Computed values

Task: estimate the r²SCAN result for an In atom (bonded to 6 O at 2.12 to 2.45 Å) in underdense amorphous InGaZnO4 of density 4.75 g/cm³ (quenched sample no. 8, free of defects) (remark: such values missed their lab check, which had only other elements; a learned potential made the glass).
Answer: ¹¹⁵In quadrupole coupling C_Q (eQV_zz/h) -99 MHz and electric field gradient asymmetry parameter 0.57